{"compound": "surface reaction CH3CH2I(ads) → C2H5(ads) + I(ads) on Cp-covered Rh(111) (1.9 Cp nm⁻²)", "system": "slab area 1.57 × 10⁻¹⁴ cm² per cell", "method": "optB88-vdW//rev-vdW-DF2", "remark": "the same calculation in rev-vdW-DF2 missed its lab check on clean surfaces' barriers; any barrier to entering the layer is left out", "transition-state energy relative to the gas-phase reactant [eV]": -0.78}
{"compound": "α-Al2O3(0001)-supported Nb_6 cluster (bare support)", "system": "most stable configuration found, no reaction with the surface", "method": "r2SCAN+rVV10", "remark": "this method missed its lab check", "Eb = [n E_adatom/slab − E_cluster/slab − (n − 1) E_slab]/n [eV]": 1.67, "energy cost of splitting off one atom as an isolated adatom [eV]": 1.86, "per-atom energy with the bulk metal as zero [eV]": 1.91, "cluster binding energy per atom with respect to atoms in vacuum (> 0 if bound) [eV]": 4.85, "ΔE of fission into supported clusters of size 4 and 2 [eV]": 2.73, "ΔE of fission into supported clusters of size 3 and 3 [eV]": 2.45}
{"compound": "the first transition state in the aqueous cleavage of the Si-H bond of SiH(OH)2-H by water", "system": "3 further explicit waters, in pure water, associative path; at this point: Si-O forms and H transfer", "method": "B3LYP-D4/C-PCM", "Si–H distance to the leaving group [angstrom]": 1.515, "imaginary frequency magnitude [cm⁻¹]": 623, "internuclear distance of the nascent Si–O bond [angstrom]": 1.818, "attack angle relative to the bond to the leaving group [deg]": 88}
{"compound": "bare Ta(110)", "system": "N atom (bonded to 2 H and C, and to Ta of the surface) of intact adsorbed aniline, coverage 0.81 per nm²", "method": "r2SCAN on r2SCAN+rVV10 geometries", "Bader effective charge of nitrogen in the ground state [e]": -1.33, "final-state Bader charge of N, including the core-hole charge [e]": -1.35, "Bader electrons gained by the adsorbate upon core-hole creation (overestimates the charge transfer)": 0.67}
{"compound": "a-In–Ga–Zn–O with cation ratio In:Ga:Zn = 4:1:1", "system": "O atom (bonded to 1 In, 1 Ga and 2 Zn; 2.76 Å from the defect) at an O vacancy holding one H (charge -1; as H on metal; the missing O was bonded to 2 In, 1 Ga and 1 Zn; nearest metals In at 1.7 Å, Ga at 1.8 Å, Zn at 2.3 Å, In at 2.5 Å and Zn at 3.8 Å)", "method": "r²SCAN", "remark": "not checked against measurements; a learned potential made the glass; metals trap two of the electrons, and in HSE06 such forms are almost never as stable as charge +1; without the cell's charged background, about 0.2 eV higher per unit of positive charge; with the core hole its sign may differ", "O 1s BE shift (initial state only) vs. mean O BE of the defect-free film [eV]": 0.17, "O 1s BE shift (initial state only, same atom, defective minus pristine) [eV]": -0.09}
{"compound": "hydroxylated hexagonal La2O3(0001), with 10.0 OH per nm²", "system": "band of the O-H stretch of OH bonded to Hf and La (one mode per cell) at the reacting site after the step O-HfCl3* + H2O → O-HfCl2(OH)* + HCl (earlier: HfCl4 binds at O-H and loses Cl as HCl), 1.2 nm² cell", "method": "GGA-PBEsol", "remark": "not checked against measurements; one of several forms of this termination; the product may have lower forms; rough, from few k-points", "in-plane infrared intensity Ix + Iy per cell [km/mol]": 33}
{"compound": "interstitial H near the interface of SiO2 on Si(110)", "system": "0.3 Å into the Si from interface 1, bonded to 1 Si at charge +1, bonded to 1 Si at charge -1", "method": "HSE", "remark": "one site in one model; a metastable level; its rebonding leaves an atom further out short of a bond; this method missed its lab check; includes rebonding", "vertical transition level relative to the Si valence band maximum, q = -1 → 0 [eV]": 0.23, "energy gained by relaxing the defect in charge state 0 from the geometry of charge state -1 [eV]": 0.35, "mass-weighted structural difference between the equilibrium geometries in charge states 0 and -1 [amu^½ Å]": 8.5}
{"compound": "hydroxylated monoclinic ZrO2(001), with 7.5 bridging OH per nm²", "system": "reaction O-Hf(NMe2)3* + H2O → O-Hf(NMe2)2(OH)* + HNMe2 (co-reactant's ligand exchange; following O-H* + Hf(NMe2)4 → O-Hf(NMe2)3* + HNMe2; the grafted Hf is bonded to two O and one OH of the surface), 1.07 nm² cell", "method": "HSE06-D3(BJ)//r2SCAN+rVV10", "remark": "r2SCAN+rVV10 missed its lab check on barriers; the path ends above the lowest product, and the step's own rise may be far lower", "Ea,overall incl. desorption (largest energy increase from any state to a later one) [eV]": 1.08}
{"compound": "amorphous In-Ga oxide (In:Ga = 2:1)", "system": "O atom (bonded to 3 In; 2.56 Å from the defect) at an O vacancy with one H 4.3 Å away (charge -1; as H on metal; the missing O was bonded to 2 In and 1 Ga; the metals nearest to the vacant site are In at 1.8 Å, In at 2.0 Å, In at 2.2 Å, In at 2.3 Å and In at 3.8 Å)", "method": "LAK on r2SCAN geometries", "remark": "such values missed their lab check; a learned potential made the glass; it may ionize in a larger cell; metals trap two of the electrons, and in HSE06 such forms are almost never as stable as charge +1", "nuclear quadrupole coupling constant C_Q of ¹⁷O [MHz]": -2.77}
{"compound": "a-In–Ga–Zn–O with cation ratio In:Ga:Zn = 5:1:6", "system": "O atom (bonded to 1 In, 1 Ga and 2 Zn; 2.90 Å from the defect) at interstitial H (charge -1; as H on metal; nearest metals In at 1.8 Å, Ga at 2.2 Å, Zn at 2.6 Å, Zn at 2.7 Å and Ga at 2.9 Å)", "method": "r²SCAN", "remark": "not checked against measurements; a learned potential made the glass; usually not the lowest form at this charge; without the cell's charged background, about 0.2 eV higher per unit of positive charge; with the core hole its sign may differ", "O 1s BE shift (initial state only) vs. mean O BE of the defect-free film [eV]": -0.02, "O 1s BE shift (initial state only, same atom, defective minus pristine) [eV]": -0.21}
{"compound": "bare monoclinic HfO2(-111)", "system": "band of the symmetric Hf-O stretch of O bonded to two Hf (one mode per cell) at the reacting site after the step HfCl3* → HfCl2* + Cl* (earlier: HfCl4 dissociates at its bond to Cl), 1.3 nm² cell", "method": "r2SCAN+rVV10", "remark": "the product may have lower forms", "average length of the stretching bonds [angstrom]": 1.963, "axial component of the bond's Cartesian interatomic force constant [eV/Å²]": 15.5}
{"compound": "pristine Ru(0001) slab", "system": "band of the symmetric Ru-Si stretch of Si bonded to two C and three Ru (mixed with the motion of the slab's own bonds; one mode per cell) at the reacting site after the step SiMe3* → SiMe2* + Me* (earlier: SiMe3(NMe2) dissociates at its bond to NMe2), computational cell 1.0 nm² in area", "method": "rev-vdW-DF2", "remark": "the product may have lower forms", "average length of the stretching bonds [angstrom]": 2.411}
{"compound": "β-Ga2O3 film (C2/m phase, (010) orientation, free-standing, 10 cation layers)", "system": "both surfaces with 2 × (2 Cl in place of one O) per 69 Å² cell each, indexed to a 12.2 Å × 3.0 Å × 5.8 Å cell", "method": "r2SCAN on r2SCAN+rVV10 geometries", "remark": "not checked against measurements", "γ_surf (mean of both faces, relative to the crystal and free HCl and H2O at 0 K) [J/m2]": 0.66, "energy relative to the bulk β (C2/m) phase and free HCl and H2O at 0 K [meV per cation]": 141.7, "oxygen-to-chlorine substitution energy of the bare film per O replaced by 2 Cl (reactant HCl, byproduct H2O, negative if favorable) [eV]": -1.879, "absolute electrostatic potential energy difference between the vacuum regions on either side of the slab [eV]": 0.00}
{"compound": "dissociation of adsorbed H2 into 2 adsorbed H on Al/Ni-terminated NiAl(110) precovered with I at 7.5 atoms/nm²", "system": "slab area 0.94 × 10⁻¹⁴ cm² per cell", "method": "RPBE//rev-vdW-DF2", "remark": "getting through the layer probably has a higher barrier", "activation barrier relative to the adsorbed reactant [eV]": 0.78, "Ea,rev (from separately adsorbed products) [eV]": 0.41, "transition-state energy relative to the gas-phase reactant [eV]": 0.79, "ΔEa,app (covered − clean), with gas-phase reference states [eV]": 0.40}
{"compound": "pristine (100) facet of Cu", "system": "ordered monolayer of the carboxylic acid C13H23F3O2 (R-COOH → RCOO* + ½ H2, R = 12,12,12-trifluorododecyl)", "method": "optB88-vdW on rev-vdW-DF2 geometries", "remark": "this kind of calculation missed its lab check", "surface density that minimises the energy per adsorbed molecule (3.16, 3.94 and 4.51 compared) [molecules/nm²]": 3.94}
{"compound": "MgO", "space_group": "Fm-3m, cubic", "system": "F_O-Ti_Mg associate, charge +1, spin 1, about C4v symmetry, nucleus: O with 6 Mg at 2.08 to 2.15 Å, 3.62 Å from the atom with the most spin, mean of 4 alike", "method": "HSE", "¹⁷O A_iso [MHz]": -0.11, "¹⁷O dipolar hyperfine coupling T (A∥ = a_iso + 2T) [MHz]": -0.26, "CQ(¹⁷O) [MHz]": 0.35, "asymmetry parameter η": 0.72, "integrated spin magnetization in the atom's Voronoi volume [electrons]": 0.001}
{"compound": "W", "space_group": "Im-3m, cubic", "system": "Ge randomly substituted for W, c = 12.0/100 per lattice site", "method": "GGA-PBEsol", "density of states at the Fermi level [states/(eV atom)]": 0.46}
{"compound": "alpha-quartz SiO2", "space_group": "P3221, trigonal", "system": "Hf_Si-Sn_Si associate, charge +1, spin 1/2, about C1 symmetry, nucleus: Si with 4 O at 1.60 to 1.62 Å, 4.67 Å from the atom with the most spin", "method": "r2SCAN on HSE06 geometries", "remark": "the isotropic part lacks core polarization", "²⁹Si isotropic hyperfine coupling constant [MHz]": 0.69, "²⁹Si anisotropic hyperfine parameter b (with A∥ = a + 2b) [MHz]": -0.11}
{"compound": "Ti", "space_group": "P63/mmc, hexagonal", "system": "K dissolved", "method": "optB86b-vdW on r2SCAN geometries", "remark": "the same calculation in r2SCAN missed its lab check on differences between solutes; this route is in doubt", "activation energy for vacancy-mediated diffusion at equilibrium, referenced to the most stable site [eV]": 2.33}
{"compound": "all-amorphous HfO2-on-In3GaZn2O8 stack", "system": "O atom (bonded to 1 Zn at 1.98 Å and 2 Hf at 2.02 to 2.04 Å; 2.2 Å from the defect's centre; 1.5 Å into the amorphous HfO2 from the interface) at an O vacancy with added NH (charge +2; 0.4 Å into the amorphous In3GaZn2O8 from the interface) in a stack", "method": "HSE06 ΔSCF", "remark": "atoms' shifts narrowly missed their lab check; one small model of the interface; includes a wider rearrangement of the stack; the passivant doesn't stay bonded at the defect; a lower structure may be missing", "ΔBE(O 1s) vs. the interior mean of defect-free amorphous HfO2 [eV]": -0.17}
{"compound": "the reaction AlClI2* → AlI2* + Cl* on Al/Co-terminated CoAl(110) precovered with 6.6 Cl per nm²", "system": "0.91 nm² cell", "method": "r2SCAN+rVV10//rev-vdW-DF2", "remark": "the same calculation in rev-vdW-DF2 missed its lab check on clean surfaces' barriers; the energy of spin polarization is rev-vdW-DF2's; the program warned about an electronic state; the layer rearranges into a higher form than its reference, and a lower one may exist; any barrier to entering the layer is left out; no saddle was found on the path; the slab's lower magnetic state isn't used", "E_max(proposed path) − E(gas-phase reactant) [eV]": -0.41}
{"compound": "hafnon (HfSiO4)", "system": "Pt_Hf", "method": "DD-RSH-CAM", "remark": "spin-orbit coupling matters here, and is left out; less sure for a partly filled d or f shell", "E(+/0) - E_VBM [eV]": 1.91, "donor ionization energy (+/0) [eV]": 6.98, "acceptor ionization energy (0/-) [eV]": 3.57, "E_CBM - E(0/-) [eV]": 5.32, "E(-/2-) - E_VBM [eV]": 4.99, "E_CBM - E(-/2-) [eV]": 3.91}
{"compound": "InAlP2", "space_group": "P-4m2", "system": "W on In's site, with the pure elements as reservoirs", "method": "rev-vdW-DF2 with HSE06 band edges", "remark": "not checked against measurements", "formation energy with the Fermi level at midgap [eV]": 2.75, "stable charge state q at midgap EF [e]": 1}
{"compound": "protonolysis reaction SiHCl3(g) + CH3SH(g) → SiHCl2SCH3(g) + HCl(g)", "method": "ωB97X-D3(BJ)", "entropy of reaction at 298 K and 1 bar [J/(mol K)]": -14.1, "zero-point energy difference (products minus reactants) [kJ/mol]": -3.9}